Crystal & Space group & Theory & E$_{f}$ [eV per atom] \\
\hline
Au$_{2}$MnSn & P4/mmm, no. 123 & r²SCAN & -0.15 \\